Simulation summary

gaseous WHCl3, name: trichlorohydridotungsten
functional: ωB97X-D3(BJ)
zero point energy (ZPE): 0.282 eV
lowest harmonic vibrational frequency: 88 cm⁻¹
maximum harmonic wavenumber ν̃_max: 2118 cm⁻¹